DFT results

potassium chloride (KCl), (110) thin film, ca. 8 Å thick, outermost potassium exchanged for rubidium | r2SCAN | electron affinity: 0.62 eV
ordered GaSe₀.₅S₀.₅ (P3m1), atomically thin sheet, number of layers: 3 | HSE06@PBE (remark: doubtful) | electron affinity: 3.44 eV
HfPtSe₂Te₂, atomically thin sheet | PBE (remark: doubtful: the cells may differ in a second way, such as a distortion that only some of them made, so their differences needn't come from the stated change) | electron affinity: 4.39 eV
(010)-oriented LiBC₅ surface (Amm2), thickness t = 11.5 Å | PBE | electron affinity: 4.96 eV
ordered GeS₀.₂₅Se₀.₇₅ (Pmc2₁), atomically thin sheet, layer count 1 | r2SCAN | electron affinity: 3.26 eV
(110)-oriented Na₃Cl₂Br surface (I4/mmm), thickness t = 5.7 Å | PBE0@PBE | electron affinity: 1.27 eV
tungsten disulfide (WS₂), atomically thin sheet | HSE06 | electron affinity: 3.62 eV
Li₂VAlO₄ (lithium vanadium aluminum oxide) (Pmmn), (100) face, thickness t = 4.0 Å | PBEsol | electron affinity: 2.18 eV
(10-10)-oriented Ga₆AsP₂Sb₃ surface (P31m), thickness t = 18.7 Å | r2SCAN | electron affinity: 4.21 eV
CaCdS2O8 (Amm2), (010) surface, 6.9 Å film | vdW-DF2 | electron affinity: 4.04 eV
copper(I) sulfate (Cu₂SO₄) (Fddd), atomically thin sheet, number of layers: 2 | PBE0+D3(BJ)-ATM | electron affinity: 2.38 eV
Bi2BrI5 (Cm), sheet, 2 layers | HSEsol (remark: doubtful) | electron affinity: 4.13 eV
copper germanium selenide (Cu₂GeSe₃) (Cc), (010) face, thickness t = 11.9 Å | r2SCAN | electron affinity: 4.59 eV
(001)-oriented ordered Ge₀.₅Si₀.₅O₂ surface (P2₁), thickness t = 7.1 Å | HSE06@PBE | electron affinity: 4.75 eV
lanthanum tantalate (LaTaO₄) (P2/c), (010) face, thickness t = 17.0 Å | HSE06@PBE | electron affinity: 1.97 eV
(110)-oriented B3 beryllium sulfide surface, thickness t = 20.7 Å | SCAN | electron affinity: 3.40 eV
BiSbSe2Te, sheet | HSE03 (remark: doubtful) | electron affinity: 4.63 eV
silica (SiO₂), (001) thin film, ca. 9 Å thick, outermost oxygen exchanged for selenium | HSE06@PBE | electron affinity: 3.74 eV
Sr2PdO3 (Immm), (001) surface, 12.7 Å film | HSE06@PBE | electron affinity: 2.07 eV
Hf2S3O (P21), (001) surface, 6.6 Å film | HSE06@PBE | electron affinity: 3.82 eV
TiPdSi₂ (titanium palladium silicide) (Pmc2₁), (010) face, thickness t = 4.8 Å | AM05 | electron affinity: 4.37 eV
(11-20)-oriented RbPb₂AsBr₂ surface (P-6m2), thickness t = 4.3 Å | r2SCAN | electron affinity: 2.87 eV
(11-20)-oriented ordered ZnS₀.₆Se₀.₄ surface (R3m), thickness t = 3.9 Å | PBEsol | electron affinity: 3.21 eV
CsTlClI (P4mm), (110) surface, 13.7 Å film | HSE06@PBE | electron affinity: 1.72 eV